Calculated properties

formula & space group & system & functional & remark & result \\
\hline
In$_{4}$AsP$_{3}$ & No. 215 & $\mathrm{K_{i}}$, ordered phase of the alloy & r2SCAN+rVV10 with HSE06 band edges & a lower state may be missing & upper limit of the stable charge-state range 1 e; lowest stable charge state q 0.00 e \\
Ca on Ga's site with added H near the interface of Al2O3 on GaN(0001) & - & depth 3.3 Å in the GaN, Ga-polar (0001) face against Al$_{2}$O$_{3}$, interface 1 & HSE06 hybrid DFT & one site in one model; not checked against measurements & energy required to remove the H atom to a free neutral atom at fixed defect charge +1 3.27 eV; energy gain upon attaching an isolated hydrogen atom with the electron chemical potential at the VBM of GaN 3.81 eV \\
baddeleyite-type HfO$_{2}$ & - & nearest-neighbor $\mathrm{W_{Hf}}$–$\mathrm{Va_{O}}$ pair, 3-fold Hf-coordinated O site, mean distance 2.08 Å, total magnetic moment 2 μB for q = 0 and 3 μB for q = -1, metastable configuration for q = 0 & HISS & such values missed their lab check & reorganisation energy λ for q = 0, starting at the q = -1 equilibrium geometry 1.09 eV; dimensionless Huang–Rhys coupling constant S for the defect relaxing in charge state 0 from its charge -1 geometry 25; effective mode energy in charge state 0, one-dimensional 0/-1 configuration coordinate 38 meV; reorganisation energy λ for q = -1, starting at the q = 0 equilibrium geometry 1.09 eV; dimensionless Huang–Rhys coupling constant S for the defect relaxing in charge state -1 from its charge 0 geometry 25; effective mode energy in charge state -1, one-dimensional 0/-1 configuration coordinate 37 meV \\
wurtzite-type GaN with chromium substituted on 16.7% of the cation sites & - & zero external stress, random alloy modelled by one Ga$_{40}$Cr$_{8}$N$_{48}$ SQS & HSE06 on r2SCAN+rVV10 geometries & this method missed its lab check & calculated VBM–CBM gap (counting any defect levels) 1.35 eV \\
Al3Sc & Pm-3m & randomly placed Si atoms on Al sites, 12.0 per 100 lattice sites, or 16% of the Al sites, atoms at rest, averaged over directions & r2SCAN + Kubo-Greenwood on PBEsol geometries & - & residual electrical resistivity 20.0 μΩ-cm; specific residual resistivity of the defects ρ$_{0}$/c 1.7 μΩ cm per % of sites \\
MoF$_{6}$→H$_{2}$→NH$_{3}$ thermal ALD of Mo$_{2}$N on Mo/N-terminated β-Mo$_{2}$N (001) & - & doses: 10 Pa for 2 s then 100 Pa for 10 s then 100 Pa for 10 s, with 5 s purges & a mean-field microkinetic model on r2SCAN+rVV10//rev-vdW-DF2 (worse than guessing on published processes) & this model missed its lab check; the model lacks some of a nitride's states, so a lack of growth may be false; saturation is unsure, as dense layers rebuild the surface; no growth of Mo2N; that may be false, as this functional puts deposition too far uphill & net GPC (Mo, 400 °C) 0.00 atoms/nm²; net GPC (N, 400 °C) 0.00 atoms/nm² \\
Ir/Pt(111) (single adatom, B step, triangular microfacet) & - & - & transition-state theory on RPBE with PBEsol's prefactor & the same calculation in r2SCAN+rVV10 missed its lab check on barriers; functionals disagree on its spin & step-down hop rate per path at 25 °C 1.7 s⁻¹; step-down hop rate per path at 100 °C 490 s⁻¹; step-down hop rate per path at 250 °C 300000 s⁻¹; step-down hop rate per path at 400 °C 1.1e+07 s⁻¹ \\
Hf$_{0.5}$Zr$_{0.5}$O$_{2}$ in the antipolar orthorhombic phase, space group Pbca (No. 61) & - & epitaxially strained to the (011) plane of the polar phase at +3% biaxial strain, in its own lowest-energy orientation, single Hf$_{16}$Zr$_{16}$O$_{64}$ SQS & r2SCAN meta-GGA & not checked against measurements & energy relative to the polar orthorhombic Pca2_1 film 14.1 meV per formula unit \\
4H-SiC & - & Sc atom occupying a Si lattice site paired with a vanadium atom occupying a Si lattice site, 4H polytype, charge -1, spin 1/2, on the quasi-cubic site of Si and the quasi-cubic site of Si, about C1 symmetry, nucleus: Sc with 4 C at 2.10 to 2.14 Å, part of the defect, 3.09 Å from the atom with the most spin & r2SCAN on HSE06 geometries & transition-metal guests' couplings missed their lab check & Fermi contact hyperfine coupling of ⁴⁵Sc -16.7 MHz; (A$_{∥}$ − a$_{iso}$)/2 for the ⁴⁵Sc nucleus -2.08 MHz \\
amorphous Ga2O3 & - & O atom (neighbours Ga at 1.84 Å (which has 5 O), Ga at 1.93 Å (5 O), Ga at 1.94 Å (5 O)), defect-free, quenched sample 5, 1 eV broadening, energy scale calibrated to ZnO's measured peak & r2SCAN with half a core hole & such values missed their lab check; a learned potential made the glass & oxygen K-edge photoabsorption onset (defined by σ reaching 0.25 Mb) 532.40 eV; O K-edge XAS centroid (528–548 eV) 539.75 eV; photon energy of the 1st of 3 absorption maxima at the oxygen K edge 534.4 eV; position of the 2nd of 3 oxygen K-edge absorption peaks 539.6 eV; O K-edge absorption peak energy (3rd of 3 peaks) 542.6 eV \\
Nb & No. 229 & diffusion of interstitial Ag & PBEsol on r2SCAN geometries & not checked against measurements & dissolution energy of Ag at the rate-limiting saddle point (reference: bulk silver) 4.56 eV \\
Al$_{3}$Ni$_{2}$ & No. 164 & vacancy-assisted Pd migration, Ni-substitutional, in a pair with V_Ni, rich limits at Δμ$_{i}$ = 0 or zero vacancy formation energy, whichever is reached first, without other compounds & PBEsol on r2SCAN geometries & the same calculation in r2SCAN missed its lab check; the whole cell distorts, so it may depend on the cell's size; diffusion in real samples may be far faster & Ni-rich activation energy for diffusion via equilibrium vacancies 4.52 eV; Al-rich activation energy for diffusion via equilibrium vacancies 2.97 eV \\
atomic C adsorbed on Al/Co-terminated CoAl(110) precovered with 14.3 Al per nm² & - & 0.91 nm² cell & r2SCAN+rVV10//rev-vdW-DF2 & the same calculation in rev-vdW-DF2 missed its lab check on clean surfaces; the surface itself rearranges; the slab's lower magnetic state isn't used & formation energy referenced to gas-phase CH$_{4}$ and H$_{2}$ 1.79 eV; ΔΔE_ads vs. clean surface (positive = weaker binding) 0.29 eV \\
In_Al defect near the interface between amorphous Al$_{2}$O$_{3}$ and the amorphous In$_{3}$GaZn$_{2}$O$_{8}$ beneath it & - & site in the amorphous Al$_{2}$O$_{3}$ film, 2.0 Å off interface 2, CN = 4 (O) & TASK & one site in one model; shallow levels aren't counted & stable charge q between the valence and conduction band edges of a-In$_{3}$GaZn$_{2}$O$_{8}$ 0.00 e \\
Al$_{2}$Pt & No. 225 & vacancy-assisted Sb migration, substitutional on the Al site, paired with V_Al & PBEsol on r2SCAN geometries & not checked against measurements; activation energies built on it missed their lab check & migration barrier in all three dimensions 1.28 eV; highest transition-state energy among the impurity hops, referenced to the ground-state impurity–vacancy complex 1.28 eV \\
gas-phase dissociative ionization e⁻ + c-C4H3F5 → C4H2F5⁺ (SMILES FC1[CH]C(F)(F)C1(F)F) (rearranged) + H + 2 e⁻ & - & parent molecule: 1,1,2,2,3-pentafluorocyclobutane & CCSD(T)//ωB97X-D3(BJ) & - & thermodynamic threshold (T = 0 K) 12.58 eV \\